Within rev-vdW-DF2, Au(PCl₃)Cl (solid) (molecular solid, space group: P21/c, formula units per primitive cell: 4) is found to have an average length of the Au–Cl bonds of 2.303 Å, an average length of the Au–P bonds of 2.228 Å, a nearest Cl–Cl distance between neighbouring molecules of 3.23 Å, a closest intermolecular Cl···P contact of 4.00 Å and a nearest Au–Au distance between neighbouring molecules of 3.05 Å.